A Mn-on-Fe substitution (MnFe) in B2FeNi (Pmn21, no. 31) (12.5% Mn) was studied in DFT (PBE), where its lattice parameter a equals 2.981 Å, its lattice parameter b equals 5.380 Å, its c-axis length equals 3.971 Å, its average of the 7 shortest interatomic distances from the doping site equals 2.126 Å and its ΔV_atom/V_atom equals 0.710 %.

A Co-on-Mn substitution (CoMn) in half-Heusler MnPtSn (1 in 8) was studied in DFT (PBEsol), where its lattice parameter a equals 6.106 Å, its average of the 4 shortest interatomic distances from the doping site equals 2.613 Å and its ΔV_atom/V_atom equals -0.696 %.